First-principles data

At the r²SCAN level, Al substitution for Ta at the (10-12) TB in WC-type TaN (solute on the roomiest Ta site, 0.69 nm² of boundary per solute atom) (remark: not checked against measurements) shows a segregation energy from a substitutional site in bulk TaN (negative if bound) of -1.41 eV.